DFT results

1. 4H-carborundum (space group P6$_{3}$mc), C vacancy paired with substitutional Ti on the Si site, 4H polytype, charge +1, spin 1/2, on the hexagonal site of C and the quasi-cubic site of Si, about Cs symmetry, nucleus: Si with 3 C at 1.86 to 1.87 Å, 2.82 Å from the atom with the most spin: DD-PBE0 on HSE06 geometries (remark: the isotropic part lacks core polarization) A$_{iso}$(²⁹Si) -78.3 MHz, anisotropic ²⁹Si hyperfine constant b (A∥ = a + 2b) -21.5 MHz